Computed values

crystal  space group  theory  K_0 [GPa]
CoNiSeS₃  P2₁, monoclinic  r2SCAN meta-GGA  97